crystal; space group; system; method; outward displacement of the outermost Pt atoms relative to the slab centre [Å]
PtSnS; Pca21; (120) surface, ending in Pt over Sn2S2; DFT-r2SCAN; -1.04